Formula  Symmetry  Theory  E_f [eV/atom]
Zn3InPAs2  P-6m2, no. 187  PBE  -0.06